DFT results

| Compound | Case | Method | EA [eV] |
|---|---|---|---|
| CdZn$_3$S$_4$ | film with its surfaces parallel to the (11$\bar{2}$0) planes, ~8 Å thick, indexed on the ordered crystal's axes | revPBE | 3.7 |